DFT results

At the DD-r²SCANH with spin-orbit coupling level, Mg3Se2S [Cc] shows an excess of the least direct gap over the band gap by DD-r2SCANH of 0.00 eV.
According to DD-r²SCANH with spin-orbit coupling, Hf4Zr16O37S [P1] has an excess of the least direct gap over the band gap by DD-r2SCANH of 0.00 eV.
At the DD-r²SCANH with spin-orbit coupling level, LiZr2N3 [C2/c] shows an excess of the least direct gap over the band gap by DD-r2SCANH of 0.31 eV.
According to DD-r²SCANH with spin-orbit coupling, Ag3Al5S9 [Cc] has an excess of the least direct gap over the band gap by DD-r2SCANH of 0.02 eV.